crystal & theory & remark & highest phonon wavenumber at q = 0 (without LO–TO splitting) [cm-1] \\
\hline
cubic lithium bismuthide & revPBE+D3(BJ) & without LO-TO splitting & 381 \\